First-principles data

| Formula | Symmetry | System | Functional | Result |
|---|---|---|---|---|
| Mn3Co8Si5 | Pm-3m | (110) surface | DFT-r2SCAN | adsorption energy of the undissociated N₂ molecule with the r²SCAN meta-GGA -0.85 eV |
| SnGa₂Te | I4̄2d, No. 122 | - | DFT (LDA) | E_f -0.1 eV per atom |
| (101̄1) VTiBa₂S₆ surface | P3̄m1, No. 164 | - | DFT-r2SCAN | surface energy 0.3 J/m^2 |
| C5H7ON3S·3H2O | P-1 | Al on C's site | the study of a defect (r2SCAN+rVV10, along one configuration coordinate) | defect luminescence FWHM at room temperature 0.76 eV; Huang-Rhys factor of the defect 4.7 |
| (101̄0) SnLiRbF₆ surface | P3̄1c, No. 163 | - | HSE06, as a correction to r2SCAN+rVV10 | HSE06 ionization potential 10.27 eV; electron affinity χ of the lowest-energy surface calculated with HSE06 2.23 eV |
| MoBi₈As₇S₂₄ | P1, No. 1 | - | HSEsol | density 5.49 g/cm^3; formation energy with respect to competing phases 96 meV atom⁻¹ |
| CdGaON | Pca21 | - | r2SCAN+rVV10 | density 6.62 g/cm^3; formation energy with respect to competing phases 49 meV atom⁻¹; cohesive energy (E_coh) 3.98 eV per atom |
| Cd4TeSe3 | Pmm2 | neutral Te vacancy | r2SCAN+rVV10 | vacancy-induced change in total magnetic moment 0.00 Bohr magnetons |
| Sn₄Mg₇Ca₃ | C2/m, No. 12 | - | DFT-r2SCAN | E_f -0.4 eV per atom |
| Ti3Co2 | P4/mmm | no spin | DFT-r2SCAN | E_f -0.2 eV per atom |
| Ta₂Zn₂O₇ | C2/m, No. 12 | - | DD-r2SCANH with spin-orbit coupling | calculated bandgap 6.4 eV |
| (112) Ir₂ThSi₂ surface | P4/nmm, No. 129 | - | DFT-r2SCAN | work function φ 4.1 eV |
| Zn₄KSb₃O₁₂ | R3, No. 146 | - | DFT-HSE06 | calculated bandgap 3.7 eV |
| Ni₅CeB₂ | Immm, No. 71 | - | DFT-r2SCAN | magnetic moment per atom 0.0 μ_B/atom |
| Os3Ge7 | Im-3m | - | DFT-r2SCAN | shear modulus of elasticity 30 GPa; modulus of elasticity 85 GPa |
| IrTiHf | Imma, No. 74 | - | DFT-r2SCAN | shear modulus of elasticity 88 GPa; modulus of elasticity 229 GPa |